formula & symmetry & system & theory & remark & formation energy E$_{f}$ [eV] \\
\hline
KP2BiSe6 & P21 & neutral Se vacancy (site 2 of 6), 40-atom cell, from the pure elements & HSE06 & - & 0.75 \\
copper zinc iodide Cu$_{2}$ZnI$_{4}$ & I$\bar{4}$2m & neutral I vacancy, supercell size: 35 atoms, reference: pure elements & r2SCAN+D3(BJ)-ATM & - & 3.56 \\
Ti$_{2}$MoBi intermetallic & P4/mmm & neutral Mo on the Ti site, supercell size: 32 atoms, reference: pure elements & HSE06 & doubtful: it includes the strain energy of another functional's geometry & 1.40 \\
Sn$_{2}$Cd$_{2}$PSb$_{3}$ & C2 & neutral P vacancy, supercell size: 32 atoms, reference: pure elements & rev-vdW-DF2 & doubtful: it includes the strain energy of another functional's geometry & 0.76 \\
SrLu2O4 & Cmcm & neutral Kr interstitial, 28-atom cell, from the pure elements & r²SCAN & doubtful & 7.47 \\
indium aluminum phosphide InAl$_{5}$P$_{6}$ & C222 & neutral In on the P site (next to 4 Al), supercell size: 24 atoms, reference: pure elements & PET-OMat-S (machine-learned potential) & - & 3.84 \\
Ba2IrPt3Ge4 & P-4m2 & neutral Pt vacancy (4-fold site), 30-atom cell, from the pure elements & PBEsol & - & 1.51 \\
ordered CdSe$_{0.875}$Te$_{0.125}$ & Pm & neutral interstitial Se, supercell size: 32 atoms, reference: pure elements & rev-vdW-DF2 & doubtful: it includes the strain energy of another functional's geometry & 1.40 \\
TaNb$_{4}$Ga$_{3}$ intermetallic & C2/c & neutral Ta vacancy, supercell size: 32 atoms, reference: pure elements & optB88-vdW & doubtful: it includes the strain energy of another functional's geometry & 2.09 \\
Ca2Zn3Ga4Si & P-4m2 & neutral Ga-on-Zn antisite (4-fold site), 30-atom cell, from the pure elements & r2SCAN+SOC & doubtful: it includes the strain energy of another functional's geometry & 0.12 \\
Pb$_{5}$SSe$_{3}$Te & Cm & neutral Pb vacancy (next to 2 S, 3 Se and 1 Te), supercell size: 30 atoms, reference: pure elements & PET-OMat-S (machine-learned potential) & - & 1.68 \\
zirconium titanium nitride Zr$_{4}$Ti$_{3}$N$_{7}$ & P$\bar{1}$ & neutral Zr vacancy (site 1 of 2), supercell size: 28 atoms, reference: pure elements & r²SCAN & - & 2.72 \\